DFT results

pseudomorphic Ta/TaC(100) with a clean substrate surface by DFT-PBEsol (remark: the same calculation in r2SCAN+rVV10 missed its lab check on wetting) -> energy per atom to add ML 1, referenced to strain-free bulk metal (negative if wetting) 0.78 eV, per-atom energy of added monolayer 2 with the unstrained bulk metal as zero 0.00 eV, per-atom energy of added monolayer 3 with the unstrained bulk metal as zero -0.29 eV, surface energy change Δγ at 1 ML, with the film metal referenced to its bulk 1.26 J/m², first-layer binding energy per atom with respect to isolated gas-phase atoms (positive if bound) 8.15 eV
W lattice-matched in-plane to an Al(110) substrate by RPBE (remark: the same calculation in r2SCAN+rVV10 missed its lab check on wetting) -> energy per atom to add ML 1, referenced to strain-free bulk metal (negative if wetting) 1.74 eV, per-atom energy of added monolayer 2 with the unstrained bulk metal as zero 0.14 eV, per-atom energy of added monolayer 3 with the unstrained bulk metal as zero 0.35 eV, surface energy change Δγ at 1 ML, with the film metal referenced to its bulk 2.39 J/m², first-layer binding energy per atom with respect to isolated gas-phase atoms (positive if bound) 5.91 eV, energy per atom for the first ML to go subsurface, under the outermost substrate layer -1.58 eV
Re lattice-matched in-plane to an Rh(111) substrate by DFT-PBEsol (remark: the same calculation in r2SCAN+rVV10 missed its lab check on wetting) -> energy per atom to add ML 1, referenced to strain-free bulk metal (negative if wetting) 0.20 eV, per-atom energy of added monolayer 2 with the unstrained bulk metal as zero -0.06 eV, per-atom energy of added monolayer 3 with the unstrained bulk metal as zero -0.01 eV, surface energy change Δγ at 1 ML, with the film metal referenced to its bulk 0.53 J/m², first-layer binding energy per atom with respect to isolated gas-phase atoms (positive if bound) 8.58 eV, energy per atom for the first ML to go subsurface, under the outermost substrate layer -0.70 eV
Rh lattice-matched in-plane to an V(110) substrate by DFT-PBEsol (remark: the same calculation in r2SCAN+rVV10 missed its lab check on wetting) -> energy per atom to add ML 1, referenced to strain-free bulk metal (negative if wetting) -0.67 eV, per-atom energy of added monolayer 2 with the unstrained bulk metal as zero 0.50 eV, per-atom energy of added monolayer 3 with the unstrained bulk metal as zero 0.22 eV, surface energy change Δγ at 1 ML, with the film metal referenced to its bulk -1.74 J/m², first-layer binding energy per atom with respect to isolated gas-phase atoms (positive if bound) 7.35 eV, energy per atom for the first ML to go subsurface, under the outermost substrate layer 0.46 eV